Ba2CaBi2 (P-3m1) / WC (remark: doubtful: it includes the strain energy of another functional's geometry) / excess enthalpy over a mechanical mixture of P$\bar{3}$m1 Ba$_3$Bi$_2$ and P$\bar{3}$m1 Ca$_3$Bi$_2$ 51.6 meV/atom